| Compound | Space group | Case | Functional | Remark | Result |
|---|---|---|---|---|---|
| HfO2 | Pca21 | C on O's site next to Ti on Hf's site, charge +1, spin 1/2, on the O site with 3 Hf at a mean 2.10 Å, about C1 symmetry, nucleus: O with 2 Hf at 2.03 to 2.08 Å and 1 Ti at 2.17 Å, 2.78 Å from the atom with the most spin | r2SCAN on HSE06 geometries | this charge is never the stable one; the electron may be partly the host's own; in a test radical the isotropic part was over 25% off the all-electron value | ¹⁷O A_iso -8.49 MHz; ¹⁷O anisotropic hfi parameter (A∥ − a)/2 -3.56 MHz |
| θ-Al2O3 | C2/m | Mg on Al's site next to Si on Al's site, charge +1, spin 1/2, on the Al site with 4 O at a mean 1.77 Å and the Al site with 6 O at a mean 1.93 Å, about C1 symmetry, nucleus: O with 3 Al at 1.77 to 1.90 Å, 3.09 Å from the atom with the most spin | PBEsol on HSE06 geometries | HSE06, which gave the structure, may spread the hole too far | ¹⁷O A_iso -3.19 MHz; ¹⁷O anisotropic hfi parameter (A∥ − a)/2 -7.72 MHz; ¹⁷O quadrupolar coupling constant C_Q 1.94 MHz; integrated spin magnetization in the atom's Voronoi volume 0.048 electrons |